Computed values

| Formula | Space group | Method | Enthalpy of formation [eV/atom] |
|---|---|---|---|
| LuMg<sub>2</sub>Cr<sub>3</sub>S<sub>8</sub> | R-3m, no. 166 | r2SCAN meta-GGA | -1.4 |